tantalum(III) nitride (TaN) [P-6m2, No. 187], unsupported Ø 0.57 nm nanowire with [10-10] axial orientation, made, alternative non-magnetic configuration, one 12-atom Ta6N6 unit per period by r2SCAN (remark: not checked against measurements; not relaxed again in its lowest spin state; another spin state competes; the magnetic state may be spurious) -> ballistic conductance per unit cross-sectional area along the wire at 300 K 0.0097 ×10¹⁵ S/m²
F-atom loss on electron ionization of gaseous AlF2(NH2) (products: AlF(NH2)⁺ + F + 2 e⁻) by CCSD(T)//ωB97X-D3(BJ) (remark: not checked against measurements) -> thermochemical threshold at 0 K 14.41 eV
underdense amorphous InGaZnO4 of density 5.24 g/cm³, O atom (bonded to 2 In and 1 Ga at 1.87 to 2.13 Å), melt-quench model no. 7, without defects by r²SCAN with semicore states (remark: such values missed their lab check; a learned potential made the glass) -> nuclear quadrupole coupling constant C_Q of ¹⁷O 3.45 MHz
unpassivated Si(100) surface, p(2×2) reconstruction with buckled dimers, etch step (*Si)2(*SiF)SiF → (*Si)2SiF2 + *Si (F moving from its neighbour; once the site has reacted with 1 F2), 1.18 nm^2 surface supercell by HSE06-D3(BJ)//r²SCAN+rVV10 (remark: r2SCAN+rVV10 missed its lab check on barriers) -> activation barrier 1.97 eV, activation energy of the reverse reaction 0.46 eV
MoF3(ads) on β-Mo2N(001) (Mo/N-term.) by r²SCAN+rVV10//rev-vdW-DF2 (remark: the same calculation in rev-vdW-DF2 missed its lab check) -> adsorption energy (negative values indicate binding) -4.90 eV, formation energy referenced to solid Mo and gas-phase HF and H2 -3.77 eV
YPdZn intermetallic [Pnma, No. 62], r2SCAN-relaxed structure, b < a < c by PBEsol -> mean Fermi velocity v_F 5.04 ×10⁵ m/s
β-Si3N4(0001) terminated with 6.0 NH2/nm² and 6.0 NH/nm², etch step (*N)2(*NH)Si(NH2) + HF(g) → (*N)(*NH)SiF(NH2) + *NH (HF breaking the Si-N back bond (to *N)), 1.50 nm^2 surface supercell by transition-state theory on ωB97M-V//r²SCAN+rVV10 with a CCSD(T) cluster correction (remark: r2SCAN+rVV10 missed its lab check on barriers; a higher saddle may lie on the way) -> log10 of the pseudo-first-order rate constant in s⁻¹ per free site, from the gas at 1 Torr and 250 °C -10.6, log10 of the pseudo-first-order rate constant in s⁻¹ per free site, from the gas at 1 Torr and 600 °C -5.4, common logarithm of the elementary-step rate constant in s⁻¹ at 25 °C, referenced to the adsorbed state -20.4, common logarithm of the elementary-step rate constant in s⁻¹ at 250 °C, referenced to the adsorbed state -6.3, common logarithm of the elementary-step rate constant in s⁻¹ at 600 °C, referenced to the adsorbed state 1.2
zirconium aluminum carbide (Zr2Al4C5) [R-3m, No. 166], cell and coordinates from the r²SCAN meta-GGA by r2SCAN -> a-axis ρ₀λ figure of merit in the constant-mean-free-path approximation 30.1 ×10⁻¹⁶ Ω m², c-axis ρ₀λ figure of merit in the constant-mean-free-path approximation 113 ×10⁻¹⁶ Ω m², constant-mean-free-path ρλ (harmonic mean over the three principal axes) 39.9 ×10⁻¹⁶ Ω m²